Simulation summary

With r2SCAN meta-GGA, we obtain for monoclinic Ga2S3 a formation energy of -0.8 eV per atom. When it is measured, the formation enthalpy is -122.8 kcal/mol (298 K).
With DFT (PBEsol), we obtain for Li3NbO4 [C2/m] a formation energy of -2.5 eV per atom.
Calculations on H4SnN2F2 [C2/m] with rVV10 yield a formation energy of -1.0 eV per atom.
Calculations on V6MoRh [Cmmm] with r2SCAN+SOC yield a formation energy of -0.2 eV per atom.
With HSE06 hybrid DFT, we obtain for Fr2CuBr5 [P4/mmm] (remark: doubtful: it relaxed to a cell whose proportions differ from the given one's by over 8%) a formation energy of -1.1 eV per atom.
With r2SCAN+D3(BJ), we obtain for In3AlTe6 [Cm] a formation energy of -0.4 eV per atom.
Calculations on CuHg2GaSe3S [P1] with PET-OMAD-S (machine-learned potential) yield a formation energy of -0.3 eV per atom.
With PET-OMAD-S (machine-learned potential), we obtain for Hg2AgAlS4 [I-42m] a formation energy of -0.5 eV per atom.
Calculations on Ca2NbN3 [C2/c] with PET-OMat-S+D3(BJ) (machine-learned potential) yield a formation energy of -1.3 eV per atom.
Calculations on PdCu4Sb [F-43m] with PET-OMAD-S (machine-learned potential) yield a formation energy of 0.0 eV per atom.
With TM, we obtain for Y4Te3S4 [C2/m] a formation energy of -1.8 eV per atom.
With r2SCAN meta-GGA, we obtain for InGa3P2Sb2 [R3m] a formation energy of -0.2 eV per atom.
With r2SCAN meta-GGA, we obtain for NiPt3 [Pmmm] a formation energy of -0.1 eV per atom.
Calculations on K2MgGeS4 [I-42m] with TM yield a formation energy of -1.2 eV per atom.
Calculations on CuAgZnSiTe4 [I-4] with DFT (PBEsol) yield a formation energy of -0.1 eV per atom.
Calculations on Zr4Zn3In [P4/mmm] with r2SCAN meta-GGA yield a formation energy of -0.3 eV per atom.